Calculated properties

PBEsol run on CuCoRhTa [F4̄3m] finished: bulk modulus = 246 GPa
HSE06 run on CuAuK₄AsP [Cm], external pressure of 3 GPa finished: calculated direct band gap = 1.788 eV, hole eff. mass (directional harmonic avg.) = 1.912 mₑ